First-principles data

PET-OMat-S (machine-learned potential) run on CoNiGeSi [Pmm2] (remark: doubtful: it relaxed to a cell whose proportions differ from the given one's by over 8%) finished: bulk modulus = 164 GPa